Calculated properties

monoclinic MgGaSnN3 (Cc, No. 9), V_Ga^{0}, calculated in a cell of 36 atoms; DFT (r2SCAN); net μ_spin per cell: 3 μ_B; largest local spin magnetic moment μ_spin: 0.701 μ_B
rhombohedral Bi6MoO12 (R-3, No. 148), Ge_Bi, on 1 of 18 sublattice sites; DFT (r2SCAN); net μ_spin per cell: 1 μ_B; largest local spin magnetic moment μ_spin: 0.495 μ_B